Calculated properties

We ran PBEsol ΔSCF on r²SCAN+rVV10 geometries on a Sn atom (in I3Sn; bonded to 3 I, and to 2 O of the surface) of the adsorbed product of the step O-H* + SnI4 → O-SnI3* + HI on hydroxylated wz-ZnO(0001) (5.6 μ-OH nm⁻²) (surface coverage 0.92 nm⁻²) (remark: its lab check passed, but had no case like this; the slab has an unscreened polarization field; the slab's own field lowers the top's lines by roughly 0.2 eV against the substrate's; its calibration, in a metal, may not carry over; the product may have lower forms; less sure, as electrons probably drifted into a level that the hole pulls down) and found that its Sn 3d5/2 BE (vs. E_vac of the adsorbate-free surface, one-point calibration to experiment) is 490.13 eV.
When a La-for-Hf substitution adjacent to a Ta-for-Hf substitution in ferroelectric orthorhombic hafnium oxide (charge -1, spin 1/2, about C1 symmetry, nucleus: La with 8 O at 2.21 to 2.89 Å, part of the defect, 3.57 Å from the atom with the most spin) is calculated with DD-PBE0 on HSE06 geometries (remark: hardly checked against measurements for such a metal; the electron may be partly the host's own; the isotropic part lacks core polarization), the A_iso(¹³⁹La) is -9.10 MHz and the ¹³⁹La dipolar hyperfine term A_dip (A∥ = A_iso + 2A_dip) is 1.03 MHz.
When interstitial Ag at the 90° Shockley partial in Si (Fd-3m) (Burgers vector 1/6⟨112⟩, line along ⟨110⟩, glide plane (111), core structure: glide set, with the double-period reconstruction, one defect per 15.4 Å of line) is calculated with dielectric-dependent r²SCAN hybrid on r²SCAN geometries (remark: the same calculation in r2SCAN missed its lab check), the E_b to the dislocation (q = +1, E_b > 0 attractive) is 1.01 eV.
When an O atom (bonded to 4 Zn; 3.21 Å from the defect) at an O vacancy (charge 0; the missing O was bonded to 1 Ga and 3 Zn; nearest metals Ga at 1.6 Å, Zn at 1.7 Å, Zn at 2.6 Å, Zn at 2.8 Å and Ga at 3.2 Å) in amorphous gallium zinc oxide with an atomic Ga:Zn ratio of 1:5 is calculated with DFT (r2SCAN) (remark: not checked against measurements; a learned potential made the glass; with the core hole its sign may differ), the initial-state O 1s core-level binding energy shift relative to the O average in the defect-free film is -0.07 eV and the ΔE_B(O 1s, initial state) with respect to the same site in the defect-free cell is 0.14 eV.
We ran r²SCAN+rVV10//rev-vdW-DF2 on the splitting of H2* into 2 H* on IrAl(110) terminated by both Al and Ir, with I precoverage of 4.9 per nm² (A = 1.02 nm²) (remark: the same calculation in rev-vdW-DF2 missed its lab check on clean surfaces' barriers; it may split as it lands) and found that its E_a from the adsorbed reactant is 1.03 eV.
When NF3 adsorbed on hydroxylated β-Ga2O3(010), with 5.8 terminal OH and 5.8 bridging OH per nm² (coverage 0.73 per nm², reacted: split into NOF (with O from the surface, unbound) and 2 × F (on Ga), 2 F-N bonds opened) is calculated with rev-vdW-DF2//r²SCAN+rVV10 (remark: not checked against measurements; other products may be lower), the E_ads for reactive adsorption from the gas phase (negative if exothermic) is -4.25 eV.
We ran HSE06 ΔSCF on r²SCAN geometries on an In atom (with a share of the trapped electrons; neighbours O at 2.15, 2.15, 2.23, 2.25 and 2.33 Å; nearest metal In at 3.07 Å; 2.63 Å from the defect) at interstitial H (charge -1; as a hydroxyl; nearest metals In at 2.6 Å, In at 2.6 Å, Ga at 2.8 Å, Ga at 2.9 Å and In at 2.9 Å) in amorphous indium gallium oxide with an atomic In:Ga ratio of 2:1 (remark: not checked against measurements; a learned potential made the glass; it may ionize in a larger cell; metals trap two of the electrons, and in HSE06 such forms are almost never as stable as charge +1; includes a lasting rearrangement of the glass; without the cell's charged background, about 0.2 eV higher per unit of positive charge) and found that its indium 3d core-level binding energy minus its mean value in the film without defects is -0.61 eV.
We ran PBEsol (partly with r²SCAN force constants) + T-matrix and Boltzmann transport on an Ir-for-Si substitution in β-silicon nitride (defects of charge +1 at 1×10²⁰ cm⁻³, no scattering by free electrons or holes, mean over crystal directions) (remark: the same calculation in r2SCAN missed its lab check on dopants that give free carriers; the defect's scattering is probably a little low; this method makes the pure crystal's conductivity far too high) and found that its lattice thermal conductivity at 300 K with a boundary scattering length of 20 nm is 15.2 W/(m K), its lattice thermal conductivity at 300 K with a boundary scattering length of 100 nm is 24.9 W/(m K) and its lattice thermal conductivity at 300 K with a boundary scattering length of 1000 nm is 33.0 W/(m K).
We ran PBEsol on HSE06 geometries on a F-for-O substitution adjacent to a F-for-O substitution in hafnon (hafnium silicate) (charge +1, spin 1/2, about C2 symmetry, nucleus: Hf with 8 O at 2.11 to 2.31 Å, 5.52 Å from the atom with the most spin, mean of 2 alike) (remark: this charge is never the stable one; the isotropic part lacks core polarization) and found that its isotropic hyperfine coupling constant of ¹⁷⁷Hf is 3.33 MHz and its ¹⁷⁷Hf anisotropic hyperfine parameter b (A∥ = a + 2b) is 0.15 MHz.
When the reaction Zr-O + CH3OH → Zr-OCH3 + H-O of one molecule with one Zr-O bond in amorphous ZrO2 (at one 2.13 Å bond picked as typical, with the attacked Zr bonded to 6 O, and the leaving O to 3 Zr at angles of 110° and 143° to the bond) is calculated with r²SCAN+rVV10 (remark: a learned potential made the glass; other bonds change too; the molecule splits at another bond first; the attacked bond doesn't fully break), the reaction-energy zero-point correction ΔZPE (free gas and pristine glass as reference) is 0.16 eV.
We ran HSE06//r²SCAN+rVV10 on a single In adatom on monolayer MoSe2 (remark: the same calculation in r2SCAN+rVV10 missed its lab check on barriers) and found that its E_d (hopping, easiest direction) is 0.181 eV.
When a neutral As atom on C's site in clean 2×1-reconstructed diamond(001) (surface supercell of 1.01 nm²) is calculated with r²SCAN+rVV10 (remark: this method missed its lab check; a carrier lies partly on the slab's underside; its electronic state is in doubt; the reference's carrier lies at the surface, so it depends on that one's depth), the E(layer 2) − E(layer 9) is -4.35 eV, the segregation energy from the ninth to the third atomic layer (between the dimer rows), negative if favourable is -3.36 eV, the E_seg(9→4), inter-row site, negative = favourable is -2.33 eV, the segregation energy from layer 9 to layer 4 (beneath a dimer row), negative if favorable is 0.22 eV and the ΔE_seg (L9 → L6), <0 favourable is -0.45 eV.
When gaseous MoCl4I (name: tetrachloroiodomolybdenum) is calculated with G0W0@ωB97X-D3(BJ)//ωB97X-D3(BJ) (remark: not checked against measurements), the negative of the energy of occupied level 1 relative to vacuum, counted from the highest, degenerate levels grouped is 9.3 eV, the negative of the energy of occupied level 2 relative to vacuum, counted from the highest, degenerate levels grouped is 9.8 eV, the negative of the energy of occupied level 3 relative to vacuum, counted from the highest, degenerate levels grouped is 10.0 eV, the negative of the energy of occupied level 4 relative to vacuum, counted from the highest, degenerate levels grouped is 10.5 eV, the negative of the energy of occupied level 5 relative to vacuum, counted from the highest, degenerate levels grouped is 11.1 eV and the negative of the energy of occupied level 6 relative to vacuum, counted from the highest, degenerate levels grouped is 11.5 eV.
We ran binary-encounter-Bethe (BEB) theory on G0W0 levels//ωB97X-D3(BJ) on gaseous SnCl(NH2) (name: amidochlorotin) (remark: not checked against measurements) and found that its electron energy at the ionization cross section maximum is 62 eV.
We ran r²SCAN+rVV10 on one N2 molecule in amorphous GeO2 (at one cell's bottleneck, in a ring of 7 Ge and 7 O atoms, centred 2.2 Å from the nearest atom of the undisturbed glass, closest contact N to O 2.55 Å) (remark: a learned potential made the glass) and found that its length of the diffusive jump over the energy barrier is 7.3 angstrom, its max net atomic shift over the hop (glass atoms only) is 0.4 angstrom, its activation energy for that single hop out of the shallower well (coarser computational settings) is 0.73 eV and its single-hop migration barrier from the deeper site (coarser settings) is 0.78 eV.
We ran hybrid DFT (HSE06) on W on Ga's site near the interface of amorphous Al2O3 on amorphous InGa3Zn2O8 (0.6 Å into the amorphous InGa3Zn2O8 from interface 1, at a site bonded to 4 O, Fermi level at the VBM of amorphous InGa3Zn2O8, against bcc W and α-Ga) (remark: one site in one model; includes a wider rearrangement of the stack; a lower state of another sort isn't counted; not converged with the cell's size; a hybrid's energy for a metal is a doubtful reference; not checked against measurements) and found that its ΔH_f (q = +3) is -8.50 eV.